Task: estimate the r2SCAN+rVV10 result for cubic PuCaCs$_{2}$Cl$_{6}$ (space group Fm$\bar{3}$m).
Answer: theoretical energy gap 0.42 eV

Task: estimate the HSE06 hybrid DFT result for Rb3Hg2NiF9 (space group P-3m1).
Answer: theoretical energy gap 2.99 eV

Q: What does r2SCAN meta-GGA give for orthorhombic NiNa$_{2}$S$_{2}$ (space group Cmc2$_{1}$)?
A: The theoretical energy gap is 0.91 eV.

Task: estimate the HSE06 hybrid DFT result for monoclinic Tc$_{2}$CrO$_{8}$ (space group C2/m).
Answer: theoretical energy gap 0.00 eV

Q: What does HSE06 hybrid DFT give for triclinic CuIBr$_{3}$ (space group P$\bar{1}$)?
A: The theoretical energy gap is 1.15 eV.

Task: estimate the HSE06 hybrid DFT result for tetragonal Pb$_{2}$OF$_{2}$ (space group P4$_{2}$/nmc).
Answer: theoretical energy gap 3.84 eV

Q: What does HSE06 hybrid DFT give for rhombohedral UHSeBr (space group R3m)?
A: The theoretical energy gap is 2.02 eV.

Q: What does r2SCAN+rVV10 give for orthorhombic MnHg$_{3}$S$_{4}$ (space group Pmn2$_{1}$)?
A: The theoretical energy gap is 0.36 eV.